Calculations on a Ge dopant on an In site (GeIn) in α′-InAg₃ [Pm3̄m] (1 out of 8) with r2SCAN+rVV10 (remark: doubtful) yield a density of states within about 0.4 eV of the Fermi level of 0.314 states/eV per atom.
Calculations on Cd₂SeTe [P3m1] with DFT (PBEsol) yield a lattice constant a of 4.450 Å and a lattice constant c of 7.284 Å.
Calculations on the (100) surface of MnFeCo [I4mm] (5.6 Å film) with DFT (PBEsol) yield a magnetic moment of 2.31 μB/atom.
Calculations on the CsO (010) surface [Immm] (t_film = 9.5 Å) with HSE06@PBE yield an ionization potential of 3.60 eV.
With DFT (PBE), we obtain for a neutral vacancy on the N sublattice (VN) (site 2 of 8) in GeSi₂N₄ [Pm] (28-atom simulation cell) (remark: doubtful) a computed widest gap near the Fermi level of 1.028 eV.
With DFT-LDA, we obtain for the Ni₃Fe₂ (001) surface [Immm] (t_film = 19.0 Å) a density of states within about 0.2 eV of the Fermi level of 0.969 states/eV per atom, a spin polarisation near the Fermi level of -65.88 % and a largest spin moment on one atom of 2.678 μB.
With DFT-LDA, we obtain for the Ge₃Si (112̄0) surface [P3m1] (7.9 Å slab, dangling bonds saturated with H) (remark: doubtful: it includes the strain energy of another functional's geometry) a surface energy relative to the bulk and H2 molecules of 0.135 J/m².
Calculations on O substituting for N (next to 2 Hf and 4 Zr) in HfZr4N5 [I4/m] (1 in 20) with DFT (PBE) yield a lattice constant a of 7.254 Å, a lattice constant c of 4.583 Å, a mean distance from the doped site to its 6 nearest neighbours of 2.373 Å and a change in volume per atom of 0.137 %.
With PBE+D3(BJ), we obtain for a neutral Al vacancy in a sheet of AlN (32-atom cell) an electron affinity of 4.94 eV.
Calculations on Nb₃TaIn₂Li₂N₈ [C222] with DFT (PBEsol) yield a mean distance from Nb to its 6 nearest neighbours of 2.200 Å.
With DFT (PBEsol), we obtain for the RbO₃Cl (112̄0) surface [R3m] (t_film = 9.1 Å) an ionization potential of 6.46 eV.
Calculations on NiCoGe₂ [Pmn2₁] with DFT (PBE) yield a formation energy of -0.27 eV/atom.